A neutral Y vacancy in YNi4Al [Cmmm] (36-atom cell) was studied in PBEsol, where its DOS within ~0.4 eV of E<sub>F</sub> equals 0.796 states/eV per atom. Within r2SCAN+rVV10, Ti5Si3 [I4/mcm] is found to have a DOS within ~0.4 eV of E<sub>F</sub> of 0.981 states/eV per atom. A Sb substitutional on Ti in C15 TiCo<sub>2</sub> [Fd-3m] (sublattice concentration 1/16) was studied in PBEsol, where its DOS within ~0.4 eV of E<sub>F</sub> equals 1.401 states/eV per atom and its spin polarisation near the Fermi level equals -5.72 %. Y3ScPt4Ag4 [Cm] was studied in r2SCAN, where its DOS within ~0.4 eV of E<sub>F</sub> equals 0.456 states/eV per atom and its mixing energy relative to YPtAg and ScPtAg in the Cmcm structure equals 10.20 meV atom⁻¹. A neutral vacant Cu site in NiCuAl<sub>4</sub> [P-3m1] (24 atoms/cell) was studied in PBEsol, where its DOS within ~0.4 eV of E<sub>F</sub> equals 0.406 states/eV per atom. Within HSE06, a neutral vacant Si site in Ag<sub>3</sub>SiTe<sub>4</sub> [Pmn2<sub>1</sub>] (32 atoms/cell) is found to have a DOS within ~0.4 eV of E<sub>F</sub> of 0.387 states/eV per atom. Pt<sub>3</sub>Al [Pm-3m] was studied in MVS, where its DOS within ~0.4 eV of E<sub>F</sub> equals 0.603 states/eV per atom. Cu substituting for Ag in Ba3MgAg2 [P4/mmm] (1 in 8) was studied in HSEsol, where its DOS within ~0.4 eV of E<sub>F</sub> equals 0.777 states/eV per atom.